Computed values

| Formula | Space group | System | Functional | Remark | Result |
|---|---|---|---|---|---|
| LaSeCl | Pnma | (100) surface, 7.5 Å film | r²SCAN+SOC | doubtful: it includes the strain energy of another functional's geometry | surface energy σ 0.70 J/m2 |
| intermetallic ScPdIn$_{5}$ | P4/mmm | Ta$_{Sc}$, 1 out of 4 | SevenNet-l3i5 (machine-learned potential) | - | substitution energy E$_{sub}$ 2.27 eV |
| intermetallic Au$_{6}$MgCu$_{7}$ | Amm2 | - | PET-MAD-S 1.6 (machine-learned potential) | - | formation energy from the elements -0.06 eV atom⁻¹ |
| Cd$_{5}$HgSeTe$_{5}$ | P3m1 | V$_{Cd}^{×}$ (site 5 of 5), periodic cell with 36 atoms | HISS | - | computed E$_{gap}$ (HOMO-LUMO) 0.000 eV |
| SrSiAs$_{2}$O$_{8}$ | C2/m | - | r²SCAN+D4 | - | formation energy from the elements -2.18 eV atom⁻¹ |
| In15RuSb16 | I-43m | - | HISS | - | largest on-site spin moment 0.029 μB |
| intermetallic Sc$_{6}$MnBi$_{2}$ | P-62m | Si$_{Bi}$, 16.7% Si substitution | HSE06 | - | density of states within about 0.4 eV of the Fermi energy 0.441 states/eV per atom |
| Ta2WMoS8 | P-6m2 | Sb substituting for W, 1 in 4 | rev-vdW-DF2 | - | density of states within about 0.4 eV of the Fermi energy 0.414 states/eV per atom |
| Rh4ZnGe2 | P4/mmm | - | r²SCAN | - | density of states within about 0.4 eV of the Fermi energy 0.338 states/eV per atom |
| Sr$_{2}$TiO$_{3}$F$_{2}$ | P4/nmm | - | PBEsol | without LO-TO splitting | maximum zone-center phonon frequency (no LO-TO splitting) 878 1/cm |
| intermetallic AgCu$_{3}$Al$_{12}$ | Fmmm | Au$_{Cu}$ (next to 4 Ag and 8 Al), 1 out of 6 | r²SCAN+rVV10 | - | density of states within about 0.4 eV of the Fermi energy 0.277 states/eV per atom |
| intermetallic CaPd$_{4}$In$_{2}$ | I4/mcm | (100) surface, t$_{film}$ = 7.9 Å | GAM | - | electron work function 4.14 eV |